Simulation summary

According to r2SCAN, La3CoIn in C2/m has an absorption of a small sphere in water (400 to 700 nm) of 16 μm²/μm³ and an absorption of a small sphere in water (700 to 1350 nm) of 4.8 μm²/μm³.
At the r2SCAN+rVV10 level, BiInSe2 in C2/m, No. 12 shows an absorption of a small sphere in water (400 to 700 nm) of 7.6 μm²/μm³ and an absorption of a small sphere in water (700 to 1350 nm) of 1.8 μm²/μm³.
According to r2SCAN, CaFeCuC in P4/nmm has an absorption of a small sphere in water (400 to 700 nm) of 21 μm²/μm³ and an absorption of a small sphere in water (700 to 1350 nm) of 6.9 μm²/μm³.
According to r2SCAN, Mg2Pt5B in I4mm, No. 107 has an absorption of a small sphere in water (400 to 700 nm) of 17 μm²/μm³ and an absorption of a small sphere in water (700 to 1350 nm) of 4.6 μm²/μm³.
According to r2SCAN, BaAg2In2 in C2/c has an absorption of a small sphere in water (400 to 700 nm) of 24 μm²/μm³ and an absorption of a small sphere in water (700 to 1350 nm) of 5.8 μm²/μm³.
According to r2SCAN, CeFe2Ge2 in I4/mmm, No. 139 has an absorption of a small sphere in water (400 to 700 nm) of 18 μm²/μm³ and an absorption of a small sphere in water (700 to 1350 nm) of 5.1 μm²/μm³.
At the r2SCAN level, Fr2NaCdF6 in Fm-3m, No. 225 shows an absorption of a small sphere in water (400 to 700 nm) of 11 μm²/μm³ and an absorption of a small sphere in water (700 to 1350 nm) of 3.2 μm²/μm³.
According to r2SCAN, Pt15ZnSn4 in P4/mmm has an absorption of a small sphere in water (400 to 700 nm) of 9.9 μm²/μm³ and an absorption of a small sphere in water (700 to 1350 nm) of 2.3 μm²/μm³.
At the r2SCAN level, Sr2PtAl in Amm2, No. 38 shows an absorption of a small sphere in water (400 to 700 nm) of 31 μm²/μm³ and an absorption of a small sphere in water (700 to 1350 nm) of 8.6 μm²/μm³.
At the r2SCAN level, Y6Ni2In in Immm shows an absorption of a small sphere in water (400 to 700 nm) of 19 μm²/μm³ and an absorption of a small sphere in water (700 to 1350 nm) of 5.2 μm²/μm³.
According to r2SCAN, LaMnNi4 in Cmmm has an absorption of a small sphere in water (400 to 700 nm) of 15 μm²/μm³ and an absorption of a small sphere in water (700 to 1350 nm) of 4.2 μm²/μm³.
According to r2SCAN, CrMn2Ni in P4/mmm, No. 123 has an absorption of a small sphere in water (400 to 700 nm) of 11 μm²/μm³ and an absorption of a small sphere in water (700 to 1350 nm) of 6.4 μm²/μm³.
At the r2SCAN level, Zr2Mo in Fd-3m shows an absorption of a small sphere in water (400 to 700 nm) of 11 μm²/μm³ and an absorption of a small sphere in water (700 to 1350 nm) of 2.9 μm²/μm³.
At the r2SCAN level, Sr2PdAu7 in P-4m2 shows an absorption of a small sphere in water (400 to 700 nm) of 23 μm²/μm³ and an absorption of a small sphere in water (700 to 1350 nm) of 7.7 μm²/μm³.
According to r2SCAN, Zr2Cu4As5 in I4/mmm, No. 139 has an absorption of a small sphere in water (400 to 700 nm) of 16 μm²/μm³ and an absorption of a small sphere in water (700 to 1350 nm) of 4.6 μm²/μm³.
At the r2SCAN level, LuCu4Al in Cmmm, No. 65 shows an absorption of a small sphere in water (400 to 700 nm) of 31 μm²/μm³ and an absorption of a small sphere in water (700 to 1350 nm) of 2.9 μm²/μm³.
According to r2SCAN, Ti2PtSi2 in C2/m, No. 12 has an absorption of a small sphere in water (400 to 700 nm) of 14 μm²/μm³ and an absorption of a small sphere in water (700 to 1350 nm) of 4.9 μm²/μm³.
At the r2SCAN level, YScRh4Ga2 in P4/mmm, No. 123 shows an absorption of a small sphere in water (400 to 700 nm) of 16 μm²/μm³ and an absorption of a small sphere in water (700 to 1350 nm) of 4.6 μm²/μm³.
At the r2SCAN level, WRh4Pt4 in P1, No. 1 shows an absorption of a small sphere in water (400 to 700 nm) of 7.9 μm²/μm³ and an absorption of a small sphere in water (700 to 1350 nm) of 2.1 μm²/μm³.
According to r2SCAN+U, YbCu2Mo3O12 in P2_1/m, No. 11 has an absorption of a small sphere in water (400 to 700 nm) of 2.8 μm²/μm³ and an absorption of a small sphere in water (700 to 1350 nm) of 0.25 μm²/μm³.
At the r2SCAN+U level, Cu2AsO4 in I4_1/amd, No. 141 shows an absorption of a small sphere in water (400 to 700 nm) of 3.5 μm²/μm³ and an absorption of a small sphere in water (700 to 1350 nm) of 10 μm²/μm³.
According to r2SCAN+rVV10, LaYTe6 in Amm2, No. 38 has an absorption of a small sphere in water (400 to 700 nm) of 24 μm²/μm³ and an absorption of a small sphere in water (700 to 1350 nm) of 1.9 μm²/μm³.
According to r2SCAN+rVV10, La6GeAs5 in C2/m, No. 12 has an absorption of a small sphere in water (400 to 700 nm) of 13 μm²/μm³ and an absorption of a small sphere in water (700 to 1350 nm) of 8.6 μm²/μm³.
According to r2SCAN, Ni5S8 in F-43m, No. 216 has an absorption of a small sphere in water (400 to 700 nm) of 20 μm²/μm³ and an absorption of a small sphere in water (700 to 1350 nm) of 5.2 μm²/μm³.
According to r2SCAN, La3PtAg2 in Cmmm has an absorption of a small sphere in water (400 to 700 nm) of 25 μm²/μm³ and an absorption of a small sphere in water (700 to 1350 nm) of 8.1 μm²/μm³.
At the r2SCAN level, NdRh2B2C in I4/mmm, No. 139 shows an absorption of a small sphere in water (400 to 700 nm) of 15 μm²/μm³ and an absorption of a small sphere in water (700 to 1350 nm) of 6.9 μm²/μm³.
According to r2SCAN, Mg2Pt5Au in Pbam, No. 55 has an absorption of a small sphere in water (400 to 700 nm) of 14 μm²/μm³ and an absorption of a small sphere in water (700 to 1350 nm) of 4.7 μm²/μm³.
According to r2SCAN, Zr6NiSi2 in P-62m, No. 189 has an absorption of a small sphere in water (400 to 700 nm) of 16 μm²/μm³ and an absorption of a small sphere in water (700 to 1350 nm) of 4.9 μm²/μm³.
At the r2SCAN level, Mg6Pd16Si7 in Fm-3m shows an absorption of a small sphere in water (400 to 700 nm) of 24 μm²/μm³ and an absorption of a small sphere in water (700 to 1350 nm) of 4.3 μm²/μm³.
At the r2SCAN level, MnB2 in Pmmn, No. 59 shows an absorption of a small sphere in water (400 to 700 nm) of 8.9 μm²/μm³ and an absorption of a small sphere in water (700 to 1350 nm) of 4.6 μm²/μm³.
At the r2SCAN level, Sc2Ru5B2Sb in P4/mbm, No. 127 shows an absorption of a small sphere in water (400 to 700 nm) of 9.8 μm²/μm³ and an absorption of a small sphere in water (700 to 1350 nm) of 7.2 μm²/μm³.
According to r2SCAN, Y4Rh3Ge in Pmm2, No. 25 has an absorption of a small sphere in water (400 to 700 nm) of 16 μm²/μm³ and an absorption of a small sphere in water (700 to 1350 nm) of 4.4 μm²/μm³.